crystal  symmetry  case  theory  remark  result
C–H bond cleavage in adsorbed 1,3-cyclohexadiene to give cyclo[CH₂CHCHCHCHCH]* and H* on Ir(100)  -  chd: 1,3-cyclohexadiene  RPBE//rev-vdW-DF2  not checked against measurements  reaction energy with each species adsorbed separately -0.76 eV
MoN  Pnma  V migration by the vacancy mechanism, on Mo's site, paired with a vacancy of Mo, axes b < c < a  r2SCAN  -  net atomic charge of V from Bader analysis, lowest-energy state 1.60 e; magnetic moment of V in the lowest-energy state 1.31 μB; relaxation volume in the lowest-energy state -7.6 Å^3; nearest vanadium-nitrogen separation in the lowest-energy state 2.10 Å; nearest vanadium-molybdenum separation in the lowest-energy state 2.68 Å
hydroxylated (0001) surface of α-Al₂O₃ with a bridging OH density of 15.3 nm⁻²  -  W atom (in C5O5W; bonded to 5 C, and to O of the surface) of the adsorbed product of the step W(CO)6 → W(CO)5* + CO, coverage = 0.73/nm2  PBEsol ΔSCF on r²SCAN+rVV10 geometries  its lab check passed, but had no case like this; its calibration, in a metal, may not carry over; the product may have lower forms; less sure for a transition metal in a compound  W 4f7/2 core ionization energy (relative to the vacuum level of the surface with no adsorbate, calibrated using one experimental peak) 36.08 eV
SiH₂I₂* → SiHI₂* + H* on Br-precovered, Si-terminated TaSi₂(101̄2) (7.9 Br/nm²)  -  supercell area of 1.53 nm²  harmonic transition-state theory on RPBE//rev-vdW-DF2  the surface itself rearranges; the layer has a lower arrangement that the search missed; the layer rearranges into a higher form than its reference, and a lower one may exist; may include a further rebuilding of the surface; the barrier may be far too high, as the top wasn't joined to the reactant; no saddle, as the path falls straight to the products  log10 of the reverse rate constant in s⁻¹ at 300 °C, per site at unit coverages -2.2